Pb6STe5 [C2/m] was studied in MACE-MPA-0 (machine-learned potential), where its K_0 equals 39 GPa.
Within HSE, TiMnAgS4 [Imma] (remark: doubtful: it includes the strain energy of another functional's geometry) is found to have an enthalpy of formation of -0.9 eV/atom.
Rh3Co13 [Cmm2] (-1% biaxial strain in the (010) plane) was studied in GGA-PBEsol, where its net magnetization equals 1.4 Bohr magnetons per atom.
Within r²SCAN+rVV10, ordered Mo0.75W0.25Te2 [Imm2] (uniaxial [100] strain of -1.6%) is found to have a volume per atom of 26 A^3/atom.
Rb2GeClBr3 [Immm] was studied in HSE, where its strong-absorption edge at α = 10 × 10⁴ cm⁻¹ equals 2.216 eV, its n at 589 nm equals 2.572, its n at 193 nm equals 1.505 and its k at 193 nm equals 0.836.
BiNi3 [I4/mmm] was studied in DFT-LDA, where its enthalpy of formation equals 0.1 eV/atom.
Co3Ag4Cu [P2/m] was studied in MS0, where its net magnetization equals 0.8 Bohr magnetons per atom.
Within DFT-LDA, AgGe2P3 [Imm2] (remark: doubtful: it includes the strain energy of another functional's geometry) is found to have an enthalpy of formation of 0.0 eV/atom.
Within GGA-PBEsol, ordered KTa0.75Nb0.25O3 [Im-3m] is found to have a theoretical smallest direct gap of 1.955 eV.
SnAu2S2Se [Cmc21] was studied in GGA-PBEsol, where its volume per atom equals 26 A^3/atom.
Ba2SeH2 [I4/mmm] was studied in PET-MAD-S 1.6 (machine-learned potential), where its K_0 equals 35 GPa.
Within r²SCAN, Mg3Zr2Hf [I4/mmm] is found to have a density of electronic states g(E) within roughly 0.4 eV on either side of the Fermi level of 0.673 states/eV per atom.
Within HSE, Mg4TeSeS10 [P-1] (at 2 GPa) is found to have a density of electronic states g(E) within roughly 0.4 eV on either side of the Fermi level of 0.132 states/eV per atom.
Fe2K6O5 [Cm] (+1.6% strain along [001], no Poisson relaxation) was studied in GGA-PBEsol (remark: doubtful), where its harmonic mean of the directional hole effective masses equals 6.793 m₀.
Rh3CuCa2 [R-3m] was studied in GGA-PBEsol, where its density equals 7.345 g/cc, its ⟨d_NN⟩ equals 2.746 angstrom, its unit cell dimension a equals 5.306 angstrom, its cell length c equals 12.59 angstrom and its ⟨d⟩ from the Cu site to its 6 NNs equals 2.597 angstrom.
Within HLE16, C16H11N3 [P-1] (at 2 GPa) is found to have a harmonic mean of the directional hole effective masses of 2.786 m₀.